Simulation summary

Formula; Space group; System; Theory; Remark; Result
BaAl2Sn2O8; P-3; -; SevenNet-l3i5 (machine-learned potential); -; "C44 18.35 GPa; Poisson's ratio (Hill) 0.343; longitudinal sound velocity vl (polycrystalline) 4.989 km s⁻¹; polycrystalline transverse sound velocity 2.440 km s⁻¹; Debye temperature from elastic wave velocities 311.1 K"
Fe-Cu-Pd-Ru compound Fe₆Cu₃PdRu₂; No. 123; -; PET-OMat-S (machine-learned potential); -; "C44 114.2 GPa; Poisson's ratio (Hill) 0.294; longitudinal sound velocity vl (polycrystalline) 5.287 km s⁻¹; polycrystalline transverse sound velocity 2.854 km s⁻¹; Debye temperature from elastic wave velocities 408.9 K"
MgCu2WN4; I-42m; -; PET-MAD-S 1.6 (machine-learned potential); -; "C44 60.82 GPa; Poisson's ratio (Hill) 0.362; longitudinal sound velocity vl (polycrystalline) 5.439 km s⁻¹; polycrystalline transverse sound velocity 2.529 km s⁻¹; Debye temperature from elastic wave velocities 372.4 K"
YNi3Si2; P6/mmm; -; MACE-MPA-0 (machine-learned potential); -; "C44 94.59 GPa; Poisson's ratio (Hill) 0.248; longitudinal sound velocity vl (polycrystalline) 6.376 km s⁻¹; polycrystalline transverse sound velocity 3.689 km s⁻¹; Debye temperature from elastic wave velocities 504.8 K"
Cd₂Zn₄S₅Te; No. 143; -; PET-OMAD-S (machine-learned potential); -; "C44 21.11 GPa; Poisson's ratio (Hill) 0.327; longitudinal sound velocity vl (polycrystalline) 4.522 km s⁻¹; polycrystalline transverse sound velocity 2.293 km s⁻¹; Debye temperature from elastic wave velocities 272.1 K"
BaPdSiGe₂; No. 107; -; PET-OMAD-S (machine-learned potential); -; "C44 52.87 GPa; Poisson's ratio (Hill) 0.272; longitudinal sound velocity vl (polycrystalline) 4.422 km s⁻¹; polycrystalline transverse sound velocity 2.474 km s⁻¹; Debye temperature from elastic wave velocities 299.6 K"
LaSmBiO₂ (lanthanum samarium bismuth oxide); No. 123; -; MACE-MPA-0 (machine-learned potential); -; "C44 6.63 GPa; Poisson's ratio (Hill) 0.349"
Rb₂Sn₂AsBi; No. 156; -; DFT (PBEsol); -; "C44 14.59 GPa; Poisson's ratio (Hill) 0.266; longitudinal sound velocity vl (polycrystalline) 2.792 km s⁻¹; polycrystalline transverse sound velocity 1.577 km s⁻¹; Debye temperature from elastic wave velocities 157.7 K"
Pd-Au-In compound Pd₂AuIn; No. 123; -; PET-OMat-S (machine-learned potential); -; "C44 63.68 GPa; Poisson's ratio (Hill) 0.343; longitudinal sound velocity vl (polycrystalline) 3.957 km s⁻¹; polycrystalline transverse sound velocity 1.937 km s⁻¹; Debye temperature from elastic wave velocities 251.3 K"
TaTiWMo5; I4mm; -; PET-OMat-S (machine-learned potential); -; "C44 66.48 GPa; Poisson's ratio (Hill) 0.344; longitudinal sound velocity vl (polycrystalline) 5.410 km s⁻¹; polycrystalline transverse sound velocity 2.639 km s⁻¹; Debye temperature from elastic wave velocities 349.8 K"
Ba₂MgSe₂F₂; No. 115; cell parameters taken from Ba₂CdSe₂F₂; SevenNet-0+D3(BJ) (machine-learned potential); -; "C44 26.53 GPa; Poisson's ratio (Hill) 0.288; longitudinal sound velocity vl (polycrystalline) 3.975 km s⁻¹; polycrystalline transverse sound velocity 2.169 km s⁻¹; Debye temperature from elastic wave velocities 246.1 K"
NpB6; P4/mmm; -; DFT (PBEsol); -; "C44 54.64 GPa; largest on-site spin moment 3.606 μ_B; Poisson's ratio (Hill) 0.265; longitudinal sound velocity vl (polycrystalline) 6.491 km s⁻¹; polycrystalline transverse sound velocity 3.669 km s⁻¹; Debye temperature from elastic wave velocities 573.2 K"
TiCrC; R3m; -; SevenNet-l3i5 (machine-learned potential); -; "C44 44.87 GPa; Poisson's ratio (Hill) 0.347; longitudinal sound velocity vl (polycrystalline) 6.404 km s⁻¹; polycrystalline transverse sound velocity 3.102 km s⁻¹; Debye temperature from elastic wave velocities 460.6 K"
LiScPb2O6; P-31m; -; MACE-MPA-0 (machine-learned potential); -; "C44 53.74 GPa; Poisson's ratio (Hill) 0.290; longitudinal sound velocity vl (polycrystalline) 5.341 km s⁻¹; polycrystalline transverse sound velocity 2.903 km s⁻¹; Debye temperature from elastic wave velocities 409.2 K"
PbCd₄Se₅ (lead cadmium selenide); No. 82; -; PET-OMAD-S (machine-learned potential); -; "C44 1.72 GPa; Poisson's ratio (Hill) 0.462; longitudinal sound velocity vl (polycrystalline) 2.998 km s⁻¹; polycrystalline transverse sound velocity 0.800 km s⁻¹; Debye temperature from elastic wave velocities 87.52 K"
Cd7ZnSeTe7; R3m; -; Stillinger-Weber (force field); -; "C44 18.47 GPa; Poisson's ratio (Hill) 0.300; longitudinal sound velocity vl (polycrystalline) 3.542 km s⁻¹; polycrystalline transverse sound velocity 1.893 km s⁻¹; Debye temperature from elastic wave velocities 197.4 K"
TiPt₂S₃Se₃; No. 156; cell parameters taken from HfPt₂S₃Se₃; rVV10; -; "C44 16.03 GPa; Poisson's ratio (Hill) 0.220"
Li-Ir-Au-In compound Li₄IrAuIn₂; No. 187; -; PET-MAD-S 1.6 (machine-learned potential); -; "C44 8.24 GPa; Poisson's ratio (Hill) 0.389; longitudinal sound velocity vl (polycrystalline) 3.160 km s⁻¹; polycrystalline transverse sound velocity 1.347 km s⁻¹; Debye temperature from elastic wave velocities 173.1 K"
Zr2CuGa3; R-3m; -; PET-OMat-S (machine-learned potential); -; "C44 71.13 GPa; Poisson's ratio (Hill) 0.232; longitudinal sound velocity vl (polycrystalline) 5.363 km s⁻¹; polycrystalline transverse sound velocity 3.169 km s⁻¹; Debye temperature from elastic wave velocities 408.4 K"
Ca2CrRh3; R-3m; -; SevenNet-0 (machine-learned potential); -; "C44 15.89 GPa; maximum phonon frequency at Γ (simulation cell) 287.4 1/cm; Poisson's ratio (Hill) 0.406; longitudinal sound velocity vl (polycrystalline) 4.537 km s⁻¹; polycrystalline transverse sound velocity 1.807 km s⁻¹; Debye temperature from elastic wave velocities 232.0 K"
Au₂AlInO₄ (gold aluminum indium oxide); No. 166; cell parameters taken from Au₂AlGaO₄; PET-OMat-S (machine-learned potential); -; "C44 10.72 GPa; Poisson's ratio (Hill) 0.406"
CuZnO₂ (copper zinc oxide); No. 141; -; SevenNet-l3i5 (machine-learned potential); -; "C44 65.61 GPa; Poisson's ratio (Hill) 0.393; longitudinal sound velocity vl (polycrystalline) 5.747 km s⁻¹; polycrystalline transverse sound velocity 2.412 km s⁻¹; Debye temperature from elastic wave velocities 379.1 K"
MnAl₂HfO₆ (manganese aluminum hafnium oxide); No. 146; -; DFT (PBEsol); not the ground state; "C44 83.12 GPa; largest on-site spin moment 4.203 μ_B; Poisson's ratio (Hill) 0.290; longitudinal sound velocity vl (polycrystalline) 6.895 km s⁻¹; polycrystalline transverse sound velocity 3.751 km s⁻¹; Debye temperature from elastic wave velocities 580.8 K"
Sc-Ni-Ga compound Sc₅Ni₄Ga; No. 123; -; PET-OMat-S (machine-learned potential); -; "C44 50.41 GPa; Poisson's ratio (Hill) 0.311; longitudinal sound velocity vl (polycrystalline) 5.405 km s⁻¹; polycrystalline transverse sound velocity 2.833 km s⁻¹; Debye temperature from elastic wave velocities 370.6 K"
Sc2S2Se; R3m; -; PET-OMAD-S+D3(BJ) (machine-learned potential); -; "C44 19.98 GPa; Poisson's ratio (Hill) 0.234"
CdZn₂Se₃ (cadmium zinc selenide); No. 156; -; MACE-MPA-0 (machine-learned potential); -; "C44 15.47 GPa; Poisson's ratio (Hill) 0.329; longitudinal sound velocity vl (polycrystalline) 3.816 km s⁻¹; polycrystalline transverse sound velocity 1.928 km s⁻¹; Debye temperature from elastic wave velocities 217.9 K"
Hf₂PtNiSi₂ (hafnium platinum nickel silicide); No. 160; cell parameters taken from Ti₂PtNiSi₂; PET-OMat-S (machine-learned potential); -; "C44 102.5 GPa; Poisson's ratio (Hill) 0.322; longitudinal sound velocity vl (polycrystalline) 5.644 km s⁻¹; polycrystalline transverse sound velocity 2.891 km s⁻¹; Debye temperature from elastic wave velocities 384.1 K"
Y-Ir-Zn compound Y₃IrZn₂; No. 123; -; MACE-MPA-0 (machine-learned potential); -; "C44 42.62 GPa; Poisson's ratio (Hill) 0.293; longitudinal sound velocity vl (polycrystalline) 4.052 km s⁻¹; polycrystalline transverse sound velocity 2.193 km s⁻¹; Debye temperature from elastic wave velocities 260.4 K"
Ta-W-Mo compound Ta₅W₄Mo; No. 123; -; EAM (force field); -; "C44 115.3 GPa; Poisson's ratio (Hill) 0.316; longitudinal sound velocity vl (polycrystalline) 4.639 km s⁻¹; polycrystalline transverse sound velocity 2.407 km s⁻¹; Debye temperature from elastic wave velocities 313.4 K"
PtNiAl2; Fm-3m; -; DFT-LDA; -; "C44 112.5 GPa; Poisson's ratio (Hill) 0.376"
Ta-V-Ti compound Ta₄VTi₅; No. 123; -; MACE-MPA-0 (machine-learned potential); -; "C44 40.70 GPa; Poisson's ratio (Hill) 0.426; longitudinal sound velocity vl (polycrystalline) 4.045 km s⁻¹; polycrystalline transverse sound velocity 1.449 km s⁻¹; Debye temperature from elastic wave velocities 190.6 K"
La-Dy-Ag compound La₂DyAg; No. 139; -; PET-OMat-S (machine-learned potential); -; "C44 27.85 GPa; Poisson's ratio (Hill) 0.256; longitudinal sound velocity vl (polycrystalline) 2.887 km s⁻¹; polycrystalline transverse sound velocity 1.654 km s⁻¹; Debye temperature from elastic wave velocities 174.6 K"